Simulation summary

According to PET-OMAD-S (machine-learned potential), CdSeTe3Zn3 (Amm2) (biaxially strained by +1% in the (010) plane, cell otherwise fixed) has an energy relative to the unstrained structure of 1.931 meV/atom and a mean biaxial stress (tension positive) of 1.086 GPa.